Computed values

| Crystal | Case | Method | Remark | Result |
|---|---|---|---|---|
| amorphous Al2O3 on amorphous InGaZnO4 | N on O's site with added H (charge +6; 3.7 Å into the amorphous InGaZnO4 from the interface; nearest its centre are O at 0.8 Å, H at 1.1 Å and N at 1.1 Å) in a stack | PBEsol on HSE06 geometries | atoms' shifts narrowly missed their lab check; one small model of the interface; includes a wider rearrangement of the stack; an unsure alignment; atoms move off their sites | defect-induced Ga 2p core-level binding-energy shift without final-state effects, for an individual atom 3.3 Å from the defect centre 1.71 eV; defect-induced O 1s core-level binding-energy shift without final-state effects, for an individual atom 3.3 Å from the defect centre 0.67 eV; defect-induced Zn 2p core-level binding-energy shift without final-state effects, for an individual atom 3.3 Å from the defect centre 0.98 eV; initial-state contribution to the defect-induced Zn 2p binding-energy shift ΔEB of an individual atom 3.6 Å from the defect center (algebraically lower of 2 distinct shifts at that distance) 0.80 eV; defect-induced Zn 2p BE shift without final-state effects (one atom 3.6 Å from the defect center, higher signed value of the 2 site types there) 0.93 eV; defect-induced Ga 2p core-level binding-energy shift without final-state effects, for an individual atom 3.6 Å from the defect centre 1.06 eV |
| SiO₂ (amorphous) on Ga₂O₃(2̄01) (β phase) | interstitial H (charge -1; 1.1 Å into the β-Ga2O3 from the interface; nearest its centre are H at 0.0 Å, Ga at 1.6 Å and Ga at 2.1 Å) in a stack | PBEsol on HSE06 geometries | atoms' shifts narrowly missed their lab check; one small model of the interface; includes a wider rearrangement of the stack; a lower structure may be missing | defect-induced Ga 2p core-level binding-energy shift without final-state effects, for an individual atom 1.6 Å from the defect centre -0.72 eV; defect-induced Ga 2p core-level binding-energy shift without final-state effects, for an individual atom 2.1 Å from the defect centre -0.10 eV; defect-induced Ga 2p core-level binding-energy shift without final-state effects, for an individual atom 2.6 Å from the defect centre -0.50 eV; defect-induced O 1s core-level binding-energy shift without final-state effects, for an individual atom 2.6 Å from the defect centre -1.07 eV; initial-state contribution to the defect-induced O 1s binding-energy shift ΔEB of an individual atom 2.7 Å from the defect center (algebraically lower of 2 distinct shifts at that distance) -0.90 eV; defect-induced O 1s BE shift without final-state effects (one atom 2.7 Å from the defect center, higher signed value of the 2 site types there) -0.40 eV |
| non-crystalline HfO₂ layer over a non-crystalline InGaZnO₄ underlayer | O vacancy (charge 0; 0.9 Å into the amorphous InGaZnO4 from the interface; nearest its centre are Ga at 1.5 Å, Ga at 1.8 Å and O at 2.2 Å) in a stack | PBEsol on HSE06 geometries | atoms' shifts narrowly missed their lab check; one small model of the interface | defect-induced Ga 2p core-level binding-energy shift without final-state effects, for an individual atom 1.5 Å from the defect centre 0.45 eV; defect-induced Ga 2p core-level binding-energy shift without final-state effects, for an individual atom 1.8 Å from the defect centre 0.29 eV; defect-induced O 1s core-level binding-energy shift without final-state effects, for an individual atom 2.2 Å from the defect centre -0.20 eV; defect-induced Hf 4f core-level binding-energy shift without final-state effects, for an individual atom 2.3 Å from the defect centre -0.03 eV; defect-induced O 1s core-level binding-energy shift without final-state effects, for an individual atom 2.4 Å from the defect centre 0.16 eV; defect-induced Ga 2p core-level binding-energy shift without final-state effects, for an individual atom 2.4 Å from the defect centre 0.10 eV |